First-principles data

Within r2SCAN, a neutral yttrium-on-zirconium antisite in TaZr3Y3N8 [R-3m] (30-atom simulation cell) is found to have a DOS near EF (about ±0.4 eV) of 0.136 states/eV per atom.
A vanadium-on-zinc substitution (site 1 of 3) in Zn3HgCd3Te7 [R3m] (1-in-9 replacement) was studied in PBEsol, where its substitution energy equals 1.59 eV.
Within AM05, the (110) surface of Zn2Ba [Imma] (slab thickness = 8.4 Å) is found to have a calculated band gap of 0.00 eV.
The (010) surface of CuY6Se3S2 [C2/m] (slab thickness = 11.9 Å) was studied in HSE06, where its work function equals 2.60 eV.
Within r2SCAN, Ti substituting for Hf (4-fold site) in Hf3NbCN2 [I4mm] (1 in 15) is found to have a unit cell dimension a of 4.498 Å, a c-axis lattice parameter of 9.072 Å, an average distance from the dopant site to its 4 nearest neighbors of 2.204 Å and a relative change in volume per atom of -0.848 %.
MnPdNi3 [C2] was studied in PBEsol, where its cell volume per atom equals 11.8 Å3/atom.
Within PBEsol, Ag3AuSb4Te4 [Cm] is found to have a calculated band gap of 0.00 eV.
Within r2SCAN, the (010) surface of TlF3 [Pnma] (3.5 Å film) is found to have a surface formation energy of 0.31 J m⁻².